crystal, space group, theory, result
IrCoAsO6, P-31c, r2SCAN+U, ⟨q_Bader⟩(Co) 1.51 e; ⟨q_Bader⟩(Ir) 2.03 e; ⟨q_Bader⟩(As) 2.80 e; ⟨q_Bader⟩(O) -1.06 e
LiSr4Ag3, Pmm2, r²SCAN, ⟨q_Bader⟩(Li) 0.82 e; ⟨q_Bader⟩(Sr) 1.20 e; ⟨q_Bader⟩(Ag) -1.70 e
Fr3Ca2H7, I4/mmm, r²SCAN, ⟨q_Bader⟩(Fr) 0.76 e; ⟨q_Bader⟩(Ca) 1.51 e; ⟨q_Bader⟩(H) -0.76 e
calcium palladium tin antimonide (CaPd2SnSb), P4/nmm, r²SCAN, ⟨q_Bader⟩(Ca) 1.45 e; ⟨q_Bader⟩(Pd) -0.78 e; ⟨q_Bader⟩(Sn) 0.24 e; ⟨q_Bader⟩(Sb) -0.14 e
N2H8NaGaF6, Fm-3m, r²SCAN, ⟨q_Bader⟩(Na) 0.92 e; ⟨q_Bader⟩(Ga) 2.17 e; ⟨q_Bader⟩(N) -1.13 e; ⟨q_Bader⟩(H) 0.50 e; ⟨q_Bader⟩(F) -0.81 e
Ba3Ge2Bi2, Immm, r2SCAN+rVV10, ⟨q_Bader⟩(Ba) 1.23 e; ⟨q_Bader⟩(Ge) -0.68 e; ⟨q_Bader⟩(Bi) -1.16 e
Hf6PtZn5, Immm, r²SCAN, ⟨q_Bader⟩(Hf) 1.21 e; ⟨q_Bader⟩(Pt) -2.27 e; ⟨q_Bader⟩(Zn) -1.00 e
cesium actinium zirconium selenide (Cs2Ac2ZrSe6), C2/m, r2SCAN+rVV10, ⟨q_Bader⟩(Cs) 0.80 e; ⟨q_Bader⟩(Ac) 1.99 e; ⟨q_Bader⟩(Zr) 2.10 e; ⟨q_Bader⟩(Se) -1.28 e
V5P3N, P63/mcm, r²SCAN, ⟨q_Bader⟩(V) 1.17 e; ⟨q_Bader⟩(P) -1.43 e; ⟨q_Bader⟩(N) -1.56 e
Rh3Te2, Ibam, r²SCAN, ⟨q_Bader⟩(Rh) -0.20 e; ⟨q_Bader⟩(Te) 0.30 e
double perovskite MoNiBa2O6, -, r2SCAN+U, ⟨q_Bader⟩(Ba) 1.60 e; ⟨q_Bader⟩(Ni) 1.37 e; ⟨q_Bader⟩(Mo) 2.85 e; ⟨q_Bader⟩(O) -1.24 e
calcium zirconium hydride (CaZr2H7), I4mm, r²SCAN, ⟨q_Bader⟩(Ca) 1.45 e; ⟨q_Bader⟩(Zr) 1.76 e; ⟨q_Bader⟩(H) -0.71 e
Fe-Rh-Al compound FeRhAl2, P4/mmm, r²SCAN, ⟨q_Bader⟩(Fe) -1.19 e; ⟨q_Bader⟩(Rh) -2.47 e; ⟨q_Bader⟩(Al) 1.83 e
Ba-Pd-Pt-Ga compound BaPdPtGa3, Cmcm, r²SCAN, ⟨q_Bader⟩(Ba) 1.29 e; ⟨q_Bader⟩(Pd) -0.78 e; ⟨q_Bader⟩(Pt) -1.43 e; ⟨q_Bader⟩(Ga) 0.31 e
Sr-Ca-Rh compound SrCaRh, Cmce, r²SCAN, ⟨q_Bader⟩(Sr) 1.15 e; ⟨q_Bader⟩(Ca) 1.12 e; ⟨q_Bader⟩(Rh) -2.27 e
Nb4InC2Bi, P-6m2, r²SCAN, ⟨q_Bader⟩(Nb) 1.26 e; ⟨q_Bader⟩(In) -0.58 e; ⟨q_Bader⟩(C) -1.90 e; ⟨q_Bader⟩(Bi) -0.68 e
C10H6CrO5, P-1, r2SCAN+rVV10, ⟨q_Bader⟩(Cr) 1.19 e; ⟨q_Bader⟩(H) 0.22 e; ⟨q_Bader⟩(C) 0.37 e; ⟨q_Bader⟩(O) -1.23 e
ytterbium cobalt carbide (YbCoC2), Amm2, r²SCAN, ⟨q_Bader⟩(Yb) 1.64 e; ⟨q_Bader⟩(Co) 0.22 e; ⟨q_Bader⟩(C) -0.93 e
titanium iron telluride (Ti6FeTe2), P-62m, r²SCAN, ⟨q_Bader⟩(Ti) 0.95 e; ⟨q_Bader⟩(Fe) -2.24 e; ⟨q_Bader⟩(Te) -1.73 e
lanthanum nickel antimonide (La2NiSb4), P-4m2, r2SCAN+rVV10, ⟨q_Bader⟩(La) 1.52 e; ⟨q_Bader⟩(Ni) -0.46 e; ⟨q_Bader⟩(Sb) -0.64 e
CuDy3GeS7, P63, r²SCAN, ⟨q_Bader⟩(Dy) 1.98 e; ⟨q_Bader⟩(Cu) 0.38 e; ⟨q_Bader⟩(Ge) 1.44 e; ⟨q_Bader⟩(S) -1.11 e
KFr3Po2, P-4m2, r2SCAN+rVV10, ⟨q_Bader⟩(Fr) 0.70 e; ⟨q_Bader⟩(K) 0.80 e; ⟨q_Bader⟩(Po) -1.45 e
Sr3Al2Ge3, Cmcm, r²SCAN, ⟨q_Bader⟩(Sr) 1.32 e; ⟨q_Bader⟩(Al) 1.24 e; ⟨q_Bader⟩(Ge) -2.14 e
thulium aluminum carbide (TmAl3C3), P63/mmc, r²SCAN, ⟨q_Bader⟩(Tm) 1.79 e; ⟨q_Bader⟩(Al) 2.35 e; ⟨q_Bader⟩(C) -2.94 e